HfTiZnIn (space group P4mm) by HSE => bulk modulus 107 GPa